Simulation summary

ZnO, H$_\text{i}$-Cu$_\text{Zn}$, net charge 0 e by r²SCAN (remark: such values missed their lab check, which had only other elements) → initial-state Zn 2p binding-energy shift from the perfect crystal (one atom 3.0 Å from the defect's centre) 0.27 eV, initial-state Zn 2p binding-energy shift from the perfect crystal (mean over 2 atoms 3.1 Å from the defect's centre) 0.02 eV, initial-state Zn 2p binding-energy shift from the perfect crystal (mean over 2 atoms 3.2 Å from the defect's centre) 0.25 eV, initial-state Zn 2p binding-energy shift from the perfect crystal (one atom 3.3 Å from the defect's centre) -0.08 eV, initial-state Zn 2p binding-energy shift from the perfect crystal (mean over 2 atoms 3.4 Å from the defect's centre) -0.13 eV, initial-state Zn 2p binding-energy shift from the perfect crystal (mean over 2 atoms 3.5 Å from the defect's centre) 0.09 eV